{"formula": "monoclinic Ac1 Bi1 In1 Sb1(110)", "sg": "#11", "xc": "r2SCAN meta-GGA", "surface energy [J/m²]": 0.6}
{"formula": "orthorhombic Ga1 Ge1 Ir2", "sg": "#31", "case": "gap: HSE06", "xc": "Meep, on PBEsol", "mask's difference in best focus between two pitches [nm]": 5.7, "contrast of the mask's dense lines [%]": 96.1}
{"formula": "triclinic In1 P1 S1 Si1", "sg": "#1", "xc": "TASK", "calculated excess of the least direct gap over the band gap in TASK [eV]": 0.13}
{"formula": "tetragonal Hg3 S4 Se2 Zn3", "sg": "#115", "xc": "r²SCAN+rVV10", "density [g/cm³]": 6.44, "energy above competing phases [meV/atom]": 66, "cohesive energy [eV/atom]": 2.63}
{"formula": "cubic Ba1 Ni2 P8", "sg": "#225", "xc": "r2SCAN meta-GGA", "net moment [μB per atom]": 0.0}
{"formula": "BaCu2Zn9", "sg": "I41/amd", "xc": "isotropic Eliashberg theory in r²SCAN", "superconducting temperature by isotropic Eliashberg theory [K]": 0.1}
{"formula": "monoclinic Ge1 Te3 Tl2", "sg": "#14", "case": "temperature: 600, bands: hse06, carriers: holes, doping: 19", "xc": "AMSET without the carriers' screening of phonons (r²SCAN's bands fitted to HSE06's, with spin-orbit coupling)", "Seebeck coefficient with 10¹⁹ holes per cm³ at 600 K by AMSET [μV/K]": 299, "peak power factor with holes at 600 K by AMSET [μW/(cm K²)]": 6.1, "peak power factor with holes at 600 K by AMSET along the best axis [μW/(cm K²)]": 9.8, "ratio of the best axis's peak power factor with holes at 600 K by AMSET to the worst axis's at that doping": 3.0, "peak figure of merit with holes at 600 K for an assumed lattice": 0.31}
{"formula": "trigonal Cu2 Li1 Sb2 Sr1", "sg": "#164", "xc": "r2SCAN meta-GGA", "volume [Å³ per atom]": 22}
{"formula": "LiCaPO4", "sg": "P63", "xc": "r2SCAN meta-GGA", "static permittivity": 9}
{"formula": "rhombohedral Cs4 Ga12 Hg1 P4 Sb6", "sg": "#148", "xc": "HSE06 hybrid DFT", "calculated band gap [eV]": 0.3}
{"formula": "tetragonal Mo4 Re1 Si3(112)", "sg": "#140", "xc": "r2SCAN meta-GGA", "surface energy [J/m²]": 2.5}
{"formula": "monoclinic La2 O12 W3", "sg": "#15", "xc": "HSE06 hybrid DFT", "volume [Å³ per atom]": 15}